First-principles data

According to LAK, the (001) facet of SnGe₂O₆ (space group C2/c) (7.9 Å thick film) (remark: doubtful: it includes the strain energy of another functional's geometry) has a surface energy σ of 1.5 J/m2. At the PET-OMat-S (machine-learned potential) level, the (0001) surface of hcp Rh (space group P63/mmc) (15.2 Å film) shows a surface energy σ of 2.0 J/m2. According to PET-OMat-S (machine-learned potential), the (100) facet of Pd₂InSb (space group Pmma) (7.9 Å thick film) has a surface energy σ of 0.5 J/m2. At the PET-OMat-S+D3(BJ) (machine-learned potential) level, the (100) facet of ZrGeO₄ (space group C2/m) (11.2 Å thick film) shows a surface energy σ of 0.7 J/m2. According to SevenNet-0 (machine-learned potential), the (11-20) surface of HfWC (space group P3m1) (7.7 Å film) has a surface energy σ of 2.4 J/m2. At the RPBE level, the (100) surface of Hf3TiNb2N6 (space group C2/m) (13.4 Å film) (remark: doubtful: it includes the strain energy of another functional's geometry) shows a surface energy σ of 1.1 J/m2. At the PET-OMAD-S (machine-learned potential) level, the (001) facet of beta-MoGe₂ (space group I4/mmm) (8.2 Å thick film) shows a surface energy σ of 1.6 J/m2. At the DFT (PBE) level, the (11-20) facet of ordered Mg₀.₂₅Cd₀.₂₅Zn₀.₅S (space group P3m1) (4.0 Å thick film) shows a surface energy σ of 0.3 J/m2. At the DFT (PBEsol) level, the (001) surface of Ni3In2Bi2 (space group C2/m) (15.4 Å film) shows a surface energy σ of 0.9 J/m2. At the DFT (PBEsol) level, the (11-20) facet of Ba₂PCl (space group R-3m) (9.1 Å thick film) (remark: doubtful: it includes the strain energy of another functional's geometry) shows a surface energy σ of 0.6 J/m2. According to DFT (PBE), the (100) facet of SrFe₂As₂ (space group I4/mmm) (6.0 Å thick film) (remark: doubtful) has a surface energy σ of 1.1 J/m2. At the DFT (LDA) level, the (100) facet of alpha-cristobalite-like CO₂ (8.2 Å thick film) (remark: doubtful: it includes the strain energy of another functional's geometry) shows a surface energy σ of 0.4 J/m2. According to MACE-MPA-0 (machine-learned potential), the (010) facet of PdPt₅Ge₃ (space group Amm2) (11.6 Å thick film) has a surface energy σ of 1.2 J/m2. According to DFT (LDA), the (11-20) facet of AlB₂ (space group P6/mmm) (7.5 Å thick film) (remark: doubtful: it includes the strain energy of another functional's geometry) has a surface energy σ of 2.5 J/m2. According to DFT (PBEsol), the (111) facet of Sr₂FeH₆ (space group Fm-3m) (12.9 Å thick film) (remark: doubtful) has a surface energy σ of 0.5 J/m2. According to r2SCAN+rVV10, the (11-20) facet of ordered Ga₀.₅Al₀.₅Sb (space group P3m1) (4.4 Å thick film) (remark: doubtful: it includes the strain energy of another functional's geometry) has a surface energy σ of 0.6 J/m2. Experiment gives Ti (P63/mmc) a mean surface energy of 1.7 J/m². At the WC level, the (0001) facet of alpha-Ti (space group P6₃/mmc) (9.2 Å thick film) (remark: doubtful: it includes the strain energy of another functional's geometry) shows a surface energy σ of 2.1 J/m2. According to DFT (PBEsol), the (010) facet of InGaS₃ (space group Cm) (5.7 Å thick film) (remark: doubtful: it includes the strain energy of another functional's geometry) has a surface energy σ of 0.2 J/m2. At the r2SCAN+rVV10 level, the (100) surface of AgCoGaO3 (space group Pmn21) (6.0 Å film) (remark: doubtful: it includes the strain energy of another functional's geometry) shows a surface energy σ of 0.9 J/m2. At the MACE-MPA-0 (machine-learned potential) level, the (001) facet of ordered W₀.₅Mo₀.₅Si₂ (space group I4₁/amd) (11.7 Å thick film) shows a surface energy σ of 2.2 J/m2. At the SevenNet-0+D3(BJ) (machine-learned potential) level, the (110) facet of CsCl-type RbI (15.4 Å thick film) shows a surface energy σ of 0.2 J/m2. At the DFT (PBEsol) level, the (11-20) facet of alpha-GeTe (space group R3m) (16.6 Å thick film) shows a surface energy σ of 0.4 J/m2. According to MACE-MPA-0 (machine-learned potential), the (001) facet of C49 HfSi₂ (space group Cmcm) (3.6 Å thick film) has a surface energy σ of 1.6 J/m2. According to PET-MAD-S 1.6+D3(BJ) (machine-learned potential), the (11-20) surface of Ga3PAsSb (space group P3m1) (6.2 Å film) has a surface energy σ of 0.8 J/m2. According to DFT (PBEsol), the (100) facet of PbSnSe₂ (space group P4/nmm) (4.3 Å thick film) has a surface energy σ of 0.3 J/m2. According to PET-OMat-S (machine-learned potential), the (110) facet of ordered Hf₀.₅Ti₀.₅NiSn (space group Pmn2₁) (3.8 Å thick film) has a surface energy σ of 1.7 J/m2. According to PET-OMAD-S (machine-learned potential), the (11-20) facet of HfWN₂ (space group P-6m2) (8.7 Å thick film) has a surface energy σ of 2.4 J/m2. According to PET-OMat-S (machine-learned potential), the (100) facet of In₃AsSb₂ (space group Imm2) (6.9 Å thick film) has a surface energy σ of 0.4 J/m2. According to PET-OMat-S (machine-learned potential), the (11-20) facet of NiCo₂Ge₂ (space group P3m1) (3.8 Å thick film) has a surface energy σ of 1.3 J/m2. According to DFT (LDA), the (111) facet of Au₃Li (space group Pm-3m) (9.2 Å thick film) (remark: doubtful: it includes the strain energy of another functional's geometry) has a surface energy σ of 1.2 J/m2. According to DFT (PBE), the (11-20) facet of delta-WN (space group P-6m2) (4.3 Å thick film) has a surface energy σ of 1.9 J/m2. At the DFT (PBE) level, the (111) facet of fluorite-type NiSi₂ (6.3 Å thick film) shows a surface energy σ of 1.0 J/m2.